DFT-LDA run on Hf2Ru2SiGe3 (space group Amm2, #38) finished: calculated E_gap = 0.00 eV
GGA-PBEsol run on TiGeO4 (space group Cmmm, #65) (remark: doubtful: two programs disagree under PBEsol) finished: bulk elastic modulus = 227 GPa
r²SCAN+D3(BJ) run on C7H9N (space group C2/c, #15) (remark: without LO-TO splitting) finished: ω_max(Γ) = 3142 cm⁻¹
Stillinger-Weber (force field) run on Hg4Zn3Se2Te5 (space group R3m, #160), +3% shear strain between [1-100] and [0001] finished: E(ε) − E(0) = 1.392 meV atom⁻¹, shear stress τ = 0.503 GPa
GGA-PBEsol run on Nb5WMo4 (space group P4/mmm) finished: bulk elastic modulus = 236 GPa
MACE-MPA-0 (machine-learned potential) run on HfNbCoGe2 (space group C2/m, #12), +1% biaxial strain in the (001) plane finished: E(ε) − E(0) = 2.305 meV atom⁻¹, mean in-plane stress (negative in compression) = 2.241 GPa
PET-OMAD-S (machine-learned potential) run on Zn2STe (space group R3m, #160) (remark: without LO-TO splitting) finished: ω_max(Γ) = 296 cm⁻¹
HSE run on Rb6O2ClBr (space group Cmmm, #65), on the lattice of K6O2ClBr finished: calculated minimum direct band gap = 1.939 eV
r²SCAN+rVV10 run on SnPtS4 (space group P3m1, #156), -3% biaxial strain in the (0001) plane finished: mean atomic volume = 20.5 Å³ per atom
GGA-PBEsol run on Co8Ni (space group I4/mmm, #139) finished: lowest zone-center optical phonon frequency (negative if imaginary) = 179.2 cm⁻¹
HSE run on Li2BeSnSe4 (space group I-4) finished: effective mass of electrons = 0.33 m_0
HSEsol run on CdMoF6 (space group P63/mmc, #194) finished: calculated E_gap = 0.00 eV
GGA-PBEsol run on Hf3Rh5 (space group Pbam, #55) finished: density of electronic states g(E) within roughly 0.4 eV on either side of the Fermi level = 0.463 states/eV per atom, modulus of rigidity (Hill average) = 73.99 GPa, E_VRH = 199.1 GPa, Poisson's ratio (Hill) = 0.345, speed of sound (longitudinal, polycrystalline) = 4.773 km/s, isotropic aggregate V_S = 2.319 km/s
r²SCAN run on Ga4C2SSe (space group I-4), on the lattice of Al4C2SSe finished: mean nearest-neighbour distance = 2.079 Å, average distance from the Ga site to its 2 nearest neighbors = 1.963 Å
SevenNet-0 (machine-learned potential) run on NiZn7 (space group Fm-3m, #225) finished: mean atomic volume = 13.9 Å³ per atom
OFR2 run on MgVCo4Ga2 (space group P4/mmm, #123) finished: calculated E_gap = 0.00 eV